Simulation summary

formula  symmetry  system  method  surface energy γ [J/m2]
Ni6W7  R-3m  (10-11) surface plane, 12.2 Å slab  MEAM (force field)  3.0